DFT results

At the r²SCAN level, Ta₄AuSiC₂ (P6̄m2, hexagonal) shows an imaginary dielectric function ε_2 (interband only) at 3 eV of 16 and an imaginary dielectric function ε_2 (interband only) at 5 eV of 10.
According to r²SCAN+rVV10, AuAlTe (C2/m, monoclinic) has an imaginary dielectric function ε_2 (interband only) at 0.5 eV of 1.2, an imaginary dielectric function ε_2 (interband only) at 0.75 eV of 3.2, an imaginary dielectric function ε_2 (interband only) at 1 eV of 8.5, an imaginary dielectric function ε_2 (interband only) at 1.25 eV of 13, an imaginary dielectric function ε_2 (interband only) at 1.5 eV of 19 and an imaginary dielectric function ε_2 (interband only) at 2 eV of 11.